bixbyite In$_2$O$_3$ (space group No. 206), Ni incorporated on the In sublattice, charge 0, spin 1/2, on the In site with 6 O at a mean 2.18 Å, about Ci symmetry, nucleus: In with 6 O at 2.14 to 2.27 Å, 3.3 Å from the atom with the most spin, mean of 2 alike by DD-PBE0 on HSE06 geometries (remark: the isotropic part lacks core polarization) -> ¹¹⁵In isotropic hyperfine constant -14.9 MHz, ¹¹⁵In dipolar hyperfine coupling T (A∥ = A$_{iso}$ + 2T) 0.59 MHz
regular Hf-O bond near the interface of HfO2/nitrided SiO2 on Si(001), 1.1 Å into the amorphous SiO2 from interface 2, the first interface of SiO2 with HfO2, total charge 0, reaction: Hf-O + H2 → Hf-H + H-O by r2SCAN (remark: one path at one site in one model; the bonds that change differ from those named; an end point may not be fully relaxed; not checked against measurements) -> ΔE‡ (forward) 2.50 eV, E$_{TS}$ − E$_{FS}$ 0.77 eV, energy of reaction (final minus initial state) 1.73 eV
amorphous Ga$_2$O$_3$, Ga atom (bonded to 4 O; 3.43 Å from the defect) (the lower in coupling of 2 such) at an O vacancy holding one H (charge -1; as H on metal; the missing O was bonded to 4 Ga; nearest metals Ga at 1.2 Å, Ga at 1.5 Å, Ga at 3.2 Å, Ga at 3.4 Å and Ga at 3.4 Å) by LAK on r2SCAN geometries (remark: such values missed their lab check; a learned potential made the glass; metals trap two of the electrons, and in HSE06 such forms are almost never as stable as charge +1) -> ⁷¹Ga quadrupole coupling C_Q (eQV_zz/h) -25.6 MHz
w-AlN, complex formed by Li incorporated on the Al sublattice and Ti incorporated on the Al sublattice, lowest-energy configuration for each charge state by HSE06 (remark: not checked against measurements) -> ΔE^f (q = 0, hydrostatic, ΔV/V$_0$ = -1.5%) 113 meV, ΔE^f (q = 0, hydrostatic, ΔV/V$_0$ = +1.5%) -119 meV, change in defect formation energy at -2% biaxial strain in the (001) plane for charge state 0 375 meV, change in defect formation energy at +2% biaxial strain in the (001) plane for charge state 0 -425 meV, strain-induced shift in formation energy for the lowest-energy defect orientation, uniaxial stress along [100], -1% strain, q = 0 67 meV, strain-induced shift in formation energy for the lowest-energy defect orientation, uniaxial stress along [100], +1% strain, q = 0 -76 meV
gaseous MoS2⁻, quartet, anion of: molybdenum disulfide by ωB97X-D3(BJ) -> zero-point energy 0.070 eV
a-InZnO (In:Zn = 1:1), O atom (bonded to 2 In and 2 Zn; 2.69 Å from the defect) at an O vacancy (charge 0; the missing O was bonded to 4 In; nearest metals In at 1.7 Å, In at 2.2 Å, In at 2.3 Å, In at 2.6 Å and Zn at 3.1 Å) by LAK on r2SCAN geometries (remark: such values missed their lab check; a learned potential made the glass; includes a lasting rearrangement of the glass; the sign means little, as η is near 1) -> ¹⁷O quadrupolar coupling constant C_Q -2.43 MHz
zinc blende SiGe, interstitial B atom, ordered alloy, lowest-energy configuration for each charge state by DD-r2SCAN (remark: not checked against measurements) -> relaxation volume ΔV$_{rel}$ of the +1 charge state, Fermi energy at the valence band edge 0.1 Å3, relaxation volume (charge state +1, electron reservoir at the CBM) -2.5 Å3, formation energy shift per percent of tensile biaxial (001) strain, q = +1, at E$_F$ = E$_V$ -1 meV/%, lowest slope of formation energy vs. tensile strain among defect orientations, uniaxial stress along [110], charge +1, Fermi level at the valence band maximum -8 meV/%, upper limit over orientations of the formation energy vs. tensile strain slope, uniaxial stress along [110], charge +1, Fermi energy at the valence band edge 7 meV/%
shorted FeCAP made of (001)-oriented Pca21 HfO$_2$ and Ag(111) electrodes, 8 cation layers, mismatch taken up by straining the fcc Ag, abrupt interfaces, no domain walls, P = 0 taken at cubic fluorite by TASK on r2SCAN+rVV10 geometries (remark: the same calculation in HSE06 missed its lab check) -> Schottky barrier for electrons Φ$_{Bn}$ (P away from the contact) 3.08 eV, electron Schottky barrier height with polarization pointing toward the interface 2.71 eV, hole barrier Φ$_h$ at the interface with negative bound polarization charge 2.74 eV, hole Schottky barrier height with polarization pointing toward the interface 3.11 eV